DFT results

Formula	Symmetry	Method	K_0 [GPa]
Ba₄SiP	#123	MACE-MPA-0 (machine-learned potential)	28